formula; case; method; remark; log10 of the uptake selectivity for Ru(0001) over HfO2 (ratio of rates) at 150 °C; log10 of the uptake selectivity for Ru(0001) over HfO2 (ratio of rates) at 250 °C; log10 of the uptake selectivity for Ru(0001) over HfO2 (ratio of rates) at 350 °C
bare Ru(0001) vs. a-HfO2 (6.7 OH/nm²); "initial uptake of tetrakis(tert-butoxo)hafnium after the inhibitor butanal (100 Pa; a full layer wherever it stays), partial pressure of the precursor: 10 Pa"; transition-state theory on r2SCAN+rVV10 (no better than guessing on published processes); "this method missed its lab check on sticking probabilities; first steps on ideal surfaces, not a film's selectivity; one patch of a glass that a learned potential made; this approach missed its lab check on selectivity; uptake on HfO2 is rough; uptake on Ru(0001) may be too high"; -17.0; -15.6; -14.6